Simulation summary

| formula | symmetry | case | method | result | measured |
|---|---|---|---|---|---|
| HfZrS$_2$Se$_2$ | #6 | - | DFT (LDA) | lowest optical-branch frequency at the BZ center (negative for an imaginary mode) 66.95 cm^-1 | - |
| delafossite AgAlO$_2$ | #166 | -3.6% uniaxial strain along [0001] | DFT-PBE | lowest optical-branch frequency at the BZ center (negative for an imaginary mode) 86.79 cm^-1 | - |
| cubic Li$_3$Bi | #225 | - | PET-OMat-S (machine-learned potential) | lowest optical-branch frequency at the BZ center (negative for an imaginary mode) 151.0 cm^-1 | - |
| scheelite-type KTcO$_4$ | - | at 12 GPa | MACE-MPA-0 (machine-learned potential) | lowest optical-branch frequency at the BZ center (negative for an imaginary mode) 74.75 cm^-1 | - |
| SnO2 | C2221 | - | DFT-PBE | lowest optical-branch frequency at the BZ center (negative for an imaginary mode) -64.41 cm^-1; ε$_∞$ (isotropic average) 3.010; directionally averaged long-wavelength refractive index 1.735 | SnO2 (P42/mnm): electronic permittivity 4.1 (approximate value), refractive index 2 (at 589 nm) |
| InGa3Sb4 | Pmm2 | - | PET-OMAD-S (machine-learned potential) | lowest optical-branch frequency at the BZ center (negative for an imaginary mode) 39.74 cm^-1 | - |
| Mo$_2$TiN$_3$ | #10 | - | PET-OMAD-S (machine-learned potential) | lowest optical-branch frequency at the BZ center (negative for an imaginary mode) -255.0 cm^-1 | - |
| Ag$_3$NbS$_4$ | #215 | - | DFT (r2SCAN) | lowest optical-branch frequency at the BZ center (negative for an imaginary mode) 42.31 cm^-1 | - |
| Pb$_2$HfZrO$_6$ | #225 | - | SevenNet-l3i5 (machine-learned potential) | lowest optical-branch frequency at the BZ center (negative for an imaginary mode) -166.2 cm^-1 | - |
| V$_3$Fe | #225 | - | DFT-PBEsol | lowest optical-branch frequency at the BZ center (negative for an imaginary mode) 270.2 cm^-1 | - |
| LaInN$_2$ | #123 | - | PET-OMat-S (machine-learned potential) | lowest optical-branch frequency at the BZ center (negative for an imaginary mode) -207.3 cm^-1 | - |
| Sr$_2$PdO$_3$ | #71 | +2% uniaxial strain along [001] | DFT-PBEsol | lowest optical-branch frequency at the BZ center (negative for an imaginary mode) -167.5 cm^-1 | - |